First-principles data

Within r2SCAN, O diffusion along the coincidence interface of Mo(110) with Ru(0001) (matched at 15:16 surface cells, rotated by 24.7°, Ru strained by 3% and 0.9%) (remark: this method missed its lab check; an idealized interface; the path in the bulk is nearly flat, and its top is unsure) is found to have an activation energy in the easiest direction minus the bulk value of 0.81 eV and an activation energy in the easiest direction minus the bulk value, plus the segregation energy of -0.26 eV.